DFT results

At the PBEsol on HSE06 geometries level, a complex of a Be dopant on a Ga site and a Be dopant on a Ga site in hexagonal GaN (-1 charge state, S = 1/2, symmetry close to Cs) shows a net spin on all the Be atoms of 0.01 electrons, a net spin on all the Ga atoms of 0.01 electrons and a net spin on all the N atoms of 0.98 electrons. According to HSE06, Be on Si's site next to P on Si's site in 4H-SiC (P63mc) (4H polytype, charge 0, spin 1/2, on the hexagonal site of Si and the quasi-cubic site of Si, about C1 symmetry) has a net spin on all the Be atoms of 0.06 electrons, a net spin on all the C atoms of 0.90 electrons, a net spin on all the P atoms of 0.00 electrons and a net spin on all the Si atoms of 0.04 electrons.